First-principles data

We ran r2SCAN+rVV10 on GaCu5O3S [P-3m1] and found that its net spin moment is 0.00 μB per atom.
When PdNi3Sb3 [P-3m1] is calculated with r2SCAN+rVV10, the mean atomic volume is 16.7 Å3/atom.
We ran r2SCAN on Mn2Co4Ga [R-3m] and found that its maximum local magnetic moment is 3.11 μ_B, its volume magnetization μ_0M is 1.66 T, its magnitude of the spin polarisation of the Fermi-level density of states is 5 % and its energy of the lowest non-ferromagnetic order relative to the ferromagnetic state is 23 meV per magnetic atom.
We ran r2SCAN on Ru2MgO5 [Pmn2_1] and found that its mean atomic volume is 10.3 Å3/atom.